DFT results

HfTaAl4 [F-43m, #216], neutral Al on the Hf site, 48-atom simulation cell by HSEsol → density of states N(E) averaged over approximately EF ± 0.4 eV 0.356 states/eV per atom
HfZr7N8 [C2/m], C substituting for N (site 4 of 4), 1 in 24 by HSE06 hybrid DFT → density of states N(E) averaged over approximately EF ± 0.4 eV 0.275 states/eV per atom
NaReF6 [Fm-3m, #225] by r2SCAN meta-GGA → density of states N(E) averaged over approximately EF ± 0.4 eV 0.516 states/eV per atom, spin polarization around the Fermi energy 100 %, highest spin magnetic moment among all atomic sites 1.149 μ_B
ordered Ta0.5Nb0.5W3 [Cmmm, #65], neutral W on the Ta site, 32-atom simulation cell by HSEsol → density of states N(E) averaged over approximately EF ± 0.4 eV 0.326 states/eV per atom
Ti8C3N4 [C2/m, #12] by HSE06 hybrid DFT → density of states N(E) averaged over approximately EF ± 0.4 eV 0.230 states/eV per atom
ScAg3Zn2 [P63/mmc, #194], Hf dopant on a Sc site, 1 in every 6 substituted by HSE06 hybrid DFT → density of states N(E) averaged over approximately EF ± 0.4 eV 0.427 states/eV per atom
VMoMn4 [F-43m], Fe substituting for Mn, 1 in 16 by HSE06 hybrid DFT → density of states N(E) averaged over approximately EF ± 0.4 eV 0.811 states/eV per atom
BaSr2Mg [C2/m, #12] by WC → density of states N(E) averaged over approximately EF ± 0.4 eV 1.025 states/eV per atom
LuAuAl [P31m, #157], Y dopant on a Lu site, 1 in every 9 substituted by r2SCAN meta-GGA → density of states N(E) averaged over approximately EF ± 0.4 eV 0.457 states/eV per atom
BaRh2Zn [R3m] by HSE06 hybrid DFT → density of states N(E) averaged over approximately EF ± 0.4 eV 0.483 states/eV per atom
PtGaSi [P4/nmm, #129], neutral Pt on the Si site, 24-atom simulation cell by HSE06 hybrid DFT → density of states N(E) averaged over approximately EF ± 0.4 eV 0.302 states/eV per atom
dinickel germanide [P-62m, #189] by r²SCAN+rVV10+SOC → density of states N(E) averaged over approximately EF ± 0.4 eV 0.441 states/eV per atom
Ni3CoPt2 [Pm] by HSE06 hybrid DFT → density of states N(E) averaged over approximately EF ± 0.4 eV 0.272 states/eV per atom, spin polarization around the Fermi energy -22.76 %, highest spin magnetic moment among all atomic sites 2.220 μ_B
Ca2Zn3Ga4Si [C222], Li substituting for Ga (site 2 of 3), 1 in 12 by DFT (PBEsol) → density of states N(E) averaged over approximately EF ± 0.4 eV 0.293 states/eV per atom
TaNbV2N4 [P-6m2] by HSEsol → density of states N(E) averaged over approximately EF ± 0.4 eV 0.186 states/eV per atom
Sc2ZnGa [P4/mmm, #123] by DFT-LDA → density of states N(E) averaged over approximately EF ± 0.4 eV 0.682 states/eV per atom
Y3SnTe2 [Immm, #71], I dopant on a Te site, with 5.56% iodine by r²SCAN+SOC → density of states N(E) averaged over approximately EF ± 0.4 eV 0.370 states/eV per atom
Fe8Al7Pt [Fd-3m, #227], far configuration by DFT (PBEsol) (remark: doubtful) → density of states N(E) averaged over approximately EF ± 0.4 eV 1.163 states/eV per atom, spin polarization around the Fermi energy -38.23 %, total spin moment per cell 8.7 μ_B, highest spin magnetic moment among all atomic sites 1.226 μ_B
TiRh5As [P4/mmm, #123] by HSE06 hybrid DFT → density of states N(E) averaged over approximately EF ± 0.4 eV 0.516 states/eV per atom
Hf4InGaC2 [C2/m, #12] by r2SCAN meta-GGA → density of states N(E) averaged over approximately EF ± 0.4 eV 0.268 states/eV per atom, alloy formation enthalpy from the P63/mmc parent compounds Hf2GaC and Hf2InC 12.70 meV/atom
Fe8CoPt5Ni2 [P-1], far pair by r2SCAN meta-GGA → density of states N(E) averaged over approximately EF ± 0.4 eV 0.658 states/eV per atom, spin polarization around the Fermi energy -59.81 %, total spin moment per cell 58.95 μ_B, highest spin magnetic moment among all atomic sites 3.261 μ_B
VMo7 [R-3m, #166], Nb dopant on a vanadium site, 1 in every 4 substituted by r2SCAN meta-GGA → density of states N(E) averaged over approximately EF ± 0.4 eV 0.524 states/eV per atom
In3GaN2As2 [Amm2], Cd substituting for Ga, 1 in 4 by v2-sregTM → density of states N(E) averaged over approximately EF ± 0.4 eV 0.197 states/eV per atom
SrMg2Rh2 [I4/mmm] by HSE06 hybrid DFT → density of states N(E) averaged over approximately EF ± 0.4 eV 0.303 states/eV per atom
Mg3Sc4Rh [P4/mmm], neutral Sc vacancy (12-fold site), 32-atom cell by r2SCAN meta-GGA → density of states N(E) averaged over approximately EF ± 0.4 eV 0.807 states/eV per atom, spin polarization around the Fermi energy 5.81 %, highest spin magnetic moment among all atomic sites 0.463 μ_B
IrRh2Zn [I4/mmm, #139], Pt dopant on an Ir site, 1 in every 8 substituted by TM → density of states N(E) averaged over approximately EF ± 0.4 eV 0.799 states/eV per atom
CoAuSn6 [R-3], Pd substituting for Au, 1 in 4 by r2SCAN meta-GGA → density of states N(E) averaged over approximately EF ± 0.4 eV 0.513 states/eV per atom
MnCoP6 [C2/m, #12] by DFT-LDA → density of states N(E) averaged over approximately EF ± 0.4 eV 0.431 states/eV per atom, spin polarization around the Fermi energy -75.35 %, highest spin magnetic moment among all atomic sites 1.742 μ_B
Mo3Al2C [P4132], W substituting for Mo, 1 in 12 by HISS (remark: doubtful: the cells may differ in a second way, such as a distortion that only some of them made, so their differences needn't come from the stated change) → density of states N(E) averaged over approximately EF ± 0.4 eV 0.408 states/eV per atom
Pd3AgCu2 [P-3m1], neutral Pd-on-Ag antisite, 54-atom cell by DFT (PBEsol) → density of states N(E) averaged over approximately EF ± 0.4 eV 0.596 states/eV per atom
ScRh2Si [I4/mmm] by DFT (PBEsol) → density of states N(E) averaged over approximately EF ± 0.4 eV 0.319 states/eV per atom
Nb2CN [P-6m2, #187], As dopant on a N site (site 2 of 2), 1 in every 12 substituted by DFT (PBEsol) → density of states N(E) averaged over approximately EF ± 0.4 eV 0.506 states/eV per atom